{"formula": "rhombohedral germanium telluride", "xc": "r²SCAN, of the electrons alone, at long wavelengths", "Δn": 0.746, "n": 6.072, "experiment": "refractive index 6"}
{"formula": "GeNb2O5S", "sg": "Cc", "xc": "r²SCANh, of the electrons alone, at long wavelengths", "Δn": 0.270, "n": 2.545}
{"formula": "FeAlF5", "sg": "Immm", "xc": "HSE06, on the structure from r²SCAN+U, of the electrons alone, at long wavelengths", "Δn": 0.007, "n": 1.437}
{"formula": "BaLaGaTiO6", "sg": "F-43m", "xc": "r²SCANh, of the electrons alone, at long wavelengths", "Δn": 0.000, "n": 2.200}
{"formula": "ZnAl2TiN4", "sg": "Pc", "xc": "r²SCAN, of the electrons alone, at long wavelengths", "Δn": 0.082, "n": 2.365}
{"formula": "YTiTaO6", "sg": "P-3", "xc": "r²SCANh, of the electrons alone, at long wavelengths", "Δn": 0.251, "n": 2.091}
{"formula": "Pb4Zr3TiO12 (PZT 75/25)", "sg": "R3m", "xc": "HSE06, of the electrons alone, at long wavelengths", "Δn": 0.068, "n": 2.312}
{"formula": "Cu(BF4)F", "sg": "C2/c", "xc": "HSE06, on the structure from r²SCAN+U+rVV10, of the electrons alone, at long wavelengths", "Δn": 0.067, "n": 1.414}
{"formula": "La2LuYTi4O10S4", "sg": "Amm2", "xc": "r²SCAN, of the electrons alone, at long wavelengths", "Δn": 0.005, "n": 2.496}
{"formula": "CsCdAlP2", "sg": "Cccm", "xc": "r²SCANh, of the electrons alone, at long wavelengths", "Δn": 0.567, "n": 2.469}
{"formula": "tetragonal barium tungstate", "xc": "r²SCANh, of the electrons alone, at long wavelengths", "Δn": 0.000, "n": 1.781, "experiment": "refractive index 1.84 (tetragonal, at 1064 nm)"}
{"formula": "Ba2Ti2NF9", "sg": "P-1", "xc": "r²SCANh, of the electrons alone, at long wavelengths", "Δn": 0.250, "n": 1.665}
{"formula": "SrWON2", "sg": "Pna21", "xc": "r²SCANh, of the electrons alone, at long wavelengths", "Δn": 0.387, "n": 2.673}
{"formula": "SrHf15O31", "sg": "P1", "xc": "r²SCAN, of the electrons alone, at long wavelengths", "Δn": 0.068, "n": 2.105}
{"formula": "PbSbSeSF", "sg": "C2/m", "xc": "HSE06+D3, of the electrons alone, at long wavelengths", "Δn": 0.794, "n": 2.924}
{"formula": "zinc-blende GeSi", "sg": "F-43m", "xc": "HSE06+D3, of the electrons alone, at long wavelengths", "Δn": 0.000, "n": 3.475}
{"formula": "BiAsO3", "sg": "P2_1", "xc": "r²SCAN, of the electrons alone, at long wavelengths", "Δn": 0.104, "n": 2.216}
{"formula": "ZnAlON", "sg": "Pca2_1", "xc": "r²SCANh, of the electrons alone, at long wavelengths", "Δn": 0.018, "n": 1.983}
{"formula": "Ruddlesden-Popper strontium orthotitanate", "xc": "r²SCAN, of the electrons alone, at long wavelengths", "Δn": 0.052, "n": 2.133}
{"formula": "LiVO3", "sg": "Pbcn", "xc": "r²SCAN, of the electrons alone, at long wavelengths", "Δn": 0.189, "n": 1.900}
{"formula": "Rb4Hf4Ge3O16", "sg": "R3m", "xc": "r²SCANh, of the electrons alone, at long wavelengths", "Δn": 0.020, "n": 1.575}
{"formula": "Mg5Sn3(CN2)2N6", "sg": "R-3m", "xc": "r²SCAN, of the electrons alone, at long wavelengths", "Δn": 0.017}
{"formula": "Ta2W2O11", "sg": "C2/m", "xc": "r²SCAN+U, of the electrons alone, at long wavelengths", "Δn": 0.090, "n": 2.258}
{"formula": "LaGaAlN3", "sg": "Cc", "xc": "r²SCAN, of the electrons alone, at long wavelengths", "Δn": 0.088, "n": 2.440}